DFT results

Calculations on Rb2Al2Se3S (Pm) with N12-SX (remark: doubtful: it includes the strain energy of another functional's geometry) yield an energy of mixing from RbAlS2 and RbAlSe2 in the Ama2 structure of -1.806 meV/atom.